Simulation summary

Within Stillinger-Weber (force field), HgSe2Zn (P3m1) is found to have an average volume per atom of 25.3 Å^3/atom.